Simulation summary

Crystal; Symmetry; Case; Theory; Remark; Conduction-band effective mass [m₀]
C11H13ClN2O; P-1, No. 2; +0.5% axial strain in the [100] direction; r2SCAN+D3(BJ); doubtful; 5.19
MgSiN2; Cm, No. 8; -; TPSS; doubtful; 0.49
Al5PAs3Sb; C222, No. 21; C2-ordered, unlike-pair fraction 40%; PBEsol; -; 0.22
IrSnTe; P21/c; -; r2SCAN; -; 0.55
Ca4N2HBr; R-3m; -; PBEsol; -; 0.76
Li2GeBr4; I4/mmm; -; HSE06; -; 0.20
C6H7IO3; P1; -; HLE17; -; 2.89
As2S2Se; R3m, No. 160; -; HLE17; -; 0.23
BaKAs; P-62m, No. 189; -; MN12-SX; -; 0.23
CO2; P42/mnm, No. 136; at a pressure of 2 GPa; PBEsol+D3; -; 1.08
KRb3Li4Te4; I4mm; -; N12; -; 0.23
CoPSe4; C2/m, No. 12; -; r2SCAN+rVV10; doubtful: the gap is so narrow that the bands may be inverted; 2.02